Simulation summary

r2SCAN + transition-state theory run on interstitial F in amorphous In-Zn oxide (In:Zn = 1:3), mean over sites (remark: a learned potential made the glass; not checked against measurements; a lower hop is often missed; one hop doesn't show how mobile it is) finished: log₁₀(k/s⁻¹) for the lowest-barrier F hop to another site, q = -1, 100 °C = 1.7, log₁₀(k/s⁻¹) for the lowest-barrier F hop to another site, q = -1, 250 °C = 4.9, log₁₀(k/s⁻¹) for the lowest-barrier F hop to another site, q = -1, 400 °C = 6.7
HSE06 (relaxed in HSE06) + transition-state theory with r2SCAN prefactors run on interstitial Cl in amorphous Ga-Zn oxide (Ga:Zn = 2:1), mean over sites (remark: a learned potential made the glass; not checked against measurements; a lower hop is often missed; one hop doesn't show how mobile it is) finished: log₁₀(k/s⁻¹) for the lowest-barrier Cl hop to another site, q = -1, 100 °C = -5.0, log₁₀(k/s⁻¹) for the lowest-barrier Cl hop to another site, q = -1, 250 °C = 0.0, log₁₀(k/s⁻¹) for the lowest-barrier Cl hop to another site, q = -1, 400 °C = 2.8
HISS + transition-state theory with r2SCAN prefactors run on interstitial H in non-crystalline In-Ga oxide of metal ratio In:Ga = 1:5, site-averaged (remark: a learned potential made the glass; not checked against measurements; in r2SCAN it would probably ionise first at some sites) finished: log10 k_hop(100 °C) in s⁻¹, minimum-E_a H migration between metal cations, defect charge -1 = 1.2
HISS + transition-state theory with r2SCAN prefactors run on interstitial H in non-crystalline In-Mg oxide of metal ratio In:Mg = 5:1, site-averaged (remark: a learned potential made the glass; not checked against measurements) finished: log10 of the intersite proton jump rate in Hz at 100 °C, lowest-barrier hop between O sites, charge state +1 = 4.9, log10 of the intersite proton jump rate in Hz at 250 °C, lowest-barrier hop between O sites, charge state +1 = 7.2
HSE06 + transition-state theory with r2SCAN prefactors run on hydrogen interstitial (H_i) in amorphous SnO2, site-averaged (remark: a learned potential made the glass; not checked against measurements; only 4 of 18 sites gave a value; in r2SCAN it would probably ionise first at some sites; a larger cell would probably lower r2SCAN's barrier at some sites) finished: log10(k/s⁻¹) for the lowest-barrier M–H → hydroxyl conversion at 100 °C, q = -1 = 4.2, log10(k/s⁻¹) for the lowest-barrier M–H → hydroxyl conversion at 250 °C, q = -1 = 6.8, log10(k/s⁻¹) for the lowest-barrier M–H → hydroxyl conversion at 400 °C, q = -1 = 8.3
HISS + transition-state theory with r2SCAN prefactors run on F_O defect in a-In-Ga-Zn-O with a cation ratio of In:Ga:Zn = 5:1:3, site-averaged (remark: a learned potential made the glass; not checked against measurements; a lower hop is often missed; one hop doesn't show how mobile it is) finished: log₁₀(k/s⁻¹) for the lowest-barrier F hop to another site, q = +1, 100 °C = -8.4, log₁₀(k/s⁻¹) for the lowest-barrier F hop to another site, q = +1, 250 °C = -2.2, log₁₀(k/s⁻¹) for the lowest-barrier F hop to another site, q = +1, 400 °C = 1.2
r2SCAN + transition-state theory run on F on O's site in amorphous In-Zn oxide (In:Zn = 1:1), mean over sites (remark: a learned potential made the glass; not checked against measurements; a lower hop is often missed; one hop doesn't show how mobile it is) finished: log₁₀(k/s⁻¹) for the lowest-barrier F hop to another site, q = +1, 100 °C = -10.1, log₁₀(k/s⁻¹) for the lowest-barrier F hop to another site, q = +1, 250 °C = -3.5, log₁₀(k/s⁻¹) for the lowest-barrier F hop to another site, q = +1, 400 °C = 0.2
DD-PBE0 + transition-state theory with r2SCAN prefactors run on O vacancy in amorphous In–Sb–O with a cation ratio In:Sb of 5:1, site-averaged (remark: a learned potential made the glass; not checked against measurements) finished: log10 vacancy hopping rate [s⁻¹], lowest-E_a jump, charge +2, 100 °C = 5.6, log10 vacancy hopping rate [s⁻¹], lowest-E_a jump, charge +2, 250 °C = 7.7, log10 vacancy hopping rate [s⁻¹], lowest-E_a jump, charge +2, 400 °C = 8.9